First-principles data

[HSE06 hybrid DFT] hexagonal BiNaSn (P63mc, hexagonal): volume per atom = 33.6 Å³ per atom
[DFT (PBE)] orthorhombic AlLiRb2Sb2 (Ibam, orthorhombic): volume per atom = 33.1 Å³ per atom
[r2SCAN+rVV10] tetragonal Ga2RaTe4 (I-4, tetragonal): volume per atom = 37.8 Å³ per atom
[r2SCAN meta-GGA] hexagonal Fe2LiO4Rb (P6322, hexagonal): volume per atom = 15.6 Å³ per atom